Relaxed structures from a DFT study of these cases:
- a 2-atom Fe cluster on bare GaAs(110)
- a single Fe adatom on bare GaAs(110)
- a 3-atom Fe cluster on bare GaAs(110)
- a 4-atom Fe cluster on bare GaAs(110)
- a 5-atom Fe cluster on bare GaAs(110)
- a 6-atom Fe cluster on bare GaAs(110)

They can include metastable forms and reference structures, such as a clean host or a free molecule. Learned potentials proposed many of the starting structures, and made any amorphous part.

A slab (As30Fe6Ga30, net moment 18 μB), relaxed in rev-vdW-DF2 with the first 24 atoms held:
66
Lattice="11.9803 0 0 0 11.2952 0 0 0 27" pbc="T T F"
As 1.997 1.584 2
As 5.99 1.584 2
As 9.984 1.584 2
As 1.997 7.231 2
As 5.99 7.231 2
As 9.984 7.231 2
Ga 0 0.396 2.671
Ga 3.993 0.396 2.671
Ga 7.987 0.396 2.671
Ga 0 6.044 2.671
Ga 3.993 6.044 2.671
Ga 7.987 6.044 2.671
Ga 1.997 2.787 4.159
Ga 5.99 2.787 4.159
Ga 9.984 2.787 4.159
As 0 4.21 4.238
As 3.993 4.21 4.238
As 7.987 4.21 4.238
Ga 1.997 8.434 4.159
Ga 5.99 8.434 4.159
Ga 9.984 8.434 4.159
As 0 9.858 4.238
As 3.993 9.858 4.238
As 7.987 9.858 4.238
As 10.002 1.327 6.178
Ga 0.004 5.7 6.23
Ga 7.955 5.701 6.246
As 1.992 1.415 6.255
As 5.997 1.421 6.274
Ga 3.988 5.628 6.289
As 2.02 7.122 6.285
As 5.95 7.135 6.307
As 9.973 7.107 6.288
Ga 0.041 11.186 6.345
Ga 7.968 11.222 6.312
Ga 3.996 11.278 6.291
Ga 9.984 2.716 8.157
As 0.013 4.259 8.238
As 3.94 4.209 8.33
As 7.983 4.235 8.251
Ga 1.935 2.696 8.385
Ga 5.97 2.789 8.355
Ga 10.156 8.365 8.444
Ga 1.963 8.501 8.383
As 8.048 9.789 8.356
As 3.988 9.977 8.398
Ga 5.969 8.451 8.458
As 0.016 9.979 8.483
Ga 7.894 0.373 9.911
Ga 4.003 6.055 9.943
Ga 3.873 0.564 10.05
Fe 10.122 4.272 10.193
Ga 0.277 5.832 10.18
Ga 7.824 5.751 10.265
As 10.113 1.415 10.352
As 1.746 1.61 10.606
As 9.974 7.029 10.642
As 2.076 7.369 10.608
As 6.005 1.692 10.659
As 5.966 7.276 10.653
Fe 8.127 3.194 10.877
Ga 0.071 10.796 11.035
Fe 0.155 3.482 11.232
Fe 10.946 5.268 12.237
Fe 10.063 2.897 12.26
Fe 8.646 4.784 12.439
